Task: estimate the binary-encounter-Bethe (BEB) theory on G0W0 levels//ωB97X-D3(BJ) result for gaseous B(NMe2) (name: (dimethylamido)boron) (remark: not checked against measurements).
Answer: electron-impact TICS at 70 eV 10.1 Å², electron-impact TICS at 100 eV 9.76 Å², electron-impact TICS at 200 eV 7.68 Å², electron-impact TICS at 500 eV 4.48 Å² and electron-impact TICS at 1000 eV 2.71 Å²

Task: estimate the binary-encounter-Bethe (BEB) theory on G0W0 levels//ωB97X-D3(BJ) result for gaseous dmbd (name: 2,3-dimethyl-1,3-butadiene) (remark: not checked against measurements).
Answer: electron-impact TICS at 70 eV 16.2 Å², electron-impact TICS at 100 eV 15.6 Å², electron-impact TICS at 200 eV 12.3 Å², electron-impact TICS at 500 eV 7.11 Å² and electron-impact TICS at 1000 eV 4.29 Å²